Computed values

crystal; space group; case; method; remark; result
MgLa3Ce3Sn; P-4m2; +3% biaxial strain in the (110) plane, other dimensions held; PBEsol; -; "mean density of states in a window of roughly ±0.2 eV centred on EF 3.089 states/eV per atom; degree of spin polarisation around EF 45.91 %; maximum atom-resolved spin moment 0.920 μ_B; E_strained − E_unstrained 14.61 meV per atom; average in-plane stress (tensile positive) 2.653 GPa"
Ag2SnSbS4; P2/m, #10; -; AM05; -; mean density of states in a window of roughly ±0.2 eV centred on EF 0.215 states/eV per atom
Mn2Co3Ni5; P4/mmm, #123; -; PBEsol; -; "mean density of states in a window of roughly ±0.2 eV centred on EF 1.332 states/eV per atom; degree of spin polarisation around EF -19.38 %; maximum atom-resolved spin moment 1.738 μ_B"
Mg3In2Si3; Immm, #71; -; r2SCAN; -; mean density of states in a window of roughly ±0.2 eV centred on EF 0.344 states/eV per atom
AlMo8; I4/mmm, #139; -; SG4; -; mean density of states in a window of roughly ±0.2 eV centred on EF 0.547 states/eV per atom
MoCu3S4; P-43m, #215; lattice fixed to that of MoCu3Se4; PBEsol; -; "mean density of states in a window of roughly ±0.2 eV centred on EF 0.628 states/eV per atom; degree of spin polarisation around EF 68.20 %; shear modulus (VRH average) 15.37 GPa; Young's modulus (Voigt–Reuss–Hill average) 39.49 GPa; C11 47.06 GPa; C12 22.24 GPa"
Ta5C3As2; R-3m, #166; lattice fixed to that of Ta5C3P2; optB88-vdW; -; mean density of states in a window of roughly ±0.2 eV centred on EF 0.392 states/eV per atom
Nb5WCo4; P4/mmm; on the lattice of Nb5WMo4; PBEsol; -; "mean density of states in a window of roughly ±0.2 eV centred on EF 0.757 states/eV per atom; degree of spin polarisation around EF 36.84 %; maximum atom-resolved spin moment 1.550 μ_B"
Mg3RuPd2Ge3; P-62m; -; PBEsol; -; mean density of states in a window of roughly ±0.2 eV centred on EF 0.451 states/eV per atom
PtCu5Al; R3m, #160; -; LDA; -; mean density of states in a window of roughly ±0.2 eV centred on EF 0.350 states/eV per atom
NbVSSe3; P3m1, #156; -; LDA (VWN); -; "mean density of states in a window of roughly ±0.2 eV centred on EF 0.706 states/eV per atom; maximum atom-resolved spin moment 0.003 μ_B"
Ga4SbBi3; P-43m; -; PBEsol; -; mean density of states in a window of roughly ±0.2 eV centred on EF 0.074 states/eV per atom
YAuZn4; F-43m, #216; -; PBEsol; -; mean density of states in a window of roughly ±0.2 eV centred on EF 0.543 states/eV per atom
Hf5RhCo4; P4/mmm, #123; -; SCAN; -; mean density of states in a window of roughly ±0.2 eV centred on EF 1.007 states/eV per atom
Au3In; Pmmn, #59; shear strain of +0.75% between the [010] and [100] directions; PBEsol; -; "mean density of states in a window of roughly ±0.2 eV centred on EF 0.304 states/eV per atom; E_strained − E_unstrained 0.134 meV per atom; τ_shear 0.277 GPa"
PtAlIn; P4/nmm, #129; +0.75% [100] uniaxial strain; r2SCAN; -; "mean density of states in a window of roughly ±0.2 eV centred on EF 0.369 states/eV per atom; E_strained − E_unstrained 0.419 meV per atom; σ (uniaxial, tension positive) 0.822 GPa"
TiIrCu4; F-43m; -1.2% biaxial strain in the (001) plane; r2SCAN+rVV10+SOC; -; "mean density of states in a window of roughly ±0.2 eV centred on EF 0.759 states/eV per atom; E_strained − E_unstrained 4.053 meV per atom; average in-plane stress (tensile positive) -4.480 GPa"
IrCo2RuSi4; Pmmm, #47; -; HSE06; -; mean density of states in a window of roughly ±0.2 eV centred on EF 0.212 states/eV per atom
Sc3Rh2Ag3; P-62m; -; LDA; -; mean density of states in a window of roughly ±0.2 eV centred on EF 0.550 states/eV per atom
Ir5Ni3; I-4m2, #119; -; TM; -; mean density of states in a window of roughly ±0.2 eV centred on EF 1.630 states/eV per atom
VO2; I4_1/amd, #141; -; BEEF-vdW; -; "mean density of states in a window of roughly ±0.2 eV centred on EF 0.674 states/eV per atom; degree of spin polarisation around EF 99.80 %; maximum atom-resolved spin moment 1.101 μ_B; energy difference ΔE with respect to the fluorite structure -301.3 meV per atom"
θ-Al2Cu; I4/mcm; +2.4% biaxial strain in the (100) plane, other dimensions held; r2SCAN+D3(BJ); -; "mean density of states in a window of roughly ±0.2 eV centred on EF 0.327 states/eV per atom; E_strained − E_unstrained 13.21 meV per atom; average in-plane stress (tensile positive) 5.892 GPa"
Ti2Pt6B; Fm-3m, #225; -; PBEsol; doubtful: two programs disagree under PBEsol; "mean density of states in a window of roughly ±0.2 eV centred on EF 1.396 states/eV per atom; degree of spin polarisation around EF 46.36 %; maximum atom-resolved spin moment 0.789 μ_B"
Y3PdNiCuSi3; P-6, #174; -; AM05; -; mean density of states in a window of roughly ±0.2 eV centred on EF 0.320 states/eV per atom
TiTaNb2W4; C2/m, #12; -; r2SCAN; -; mean density of states in a window of roughly ±0.2 eV centred on EF 0.959 states/eV per atom
LaOs2In2B; P4/mmm, #123; -; PBEsol; -; mean density of states in a window of roughly ±0.2 eV centred on EF 0.354 states/eV per atom
Ca4CdSn2; R-3m; at 2 GPa; r2SCAN; -; mean density of states in a window of roughly ±0.2 eV centred on EF 0.184 states/eV per atom
Ni2CuAl4; R-3m; -; LDA; -; mean density of states in a window of roughly ±0.2 eV centred on EF 0.472 states/eV per atom
CoPt2; I4/mmm, #139; (001) in-plane biaxial strain of +2%; WC; -; "mean density of states in a window of roughly ±0.2 eV centred on EF 0.968 states/eV per atom; avg. Fermi velocity vF 4.097 10⁵ m/s; degree of spin polarisation around EF -50.30 %; maximum atom-resolved spin moment 1.982 μ_B"
Ta2NbMo6; C2/m; -; TASK; -; mean density of states in a window of roughly ±0.2 eV centred on EF 0.447 states/eV per atom
Sc2Fe2Al; Immm, #71; -; PBEsol+SOC; -; "mean density of states in a window of roughly ±0.2 eV centred on EF 0.924 states/eV per atom; maximum atom-resolved spin moment 1.206 μ_B; max. abs. orbital moment on a single atom 0.045 μ_B"
ScPt2Ni; I4/mmm, #139; -; rev-vdW-DF2; -; "mean density of states in a window of roughly ±0.2 eV centred on EF 1.143 states/eV per atom; avg. Fermi velocity vF 2.255 10⁵ m/s; degree of spin polarisation around EF -49.30 %; maximum atom-resolved spin moment 0.414 μ_B"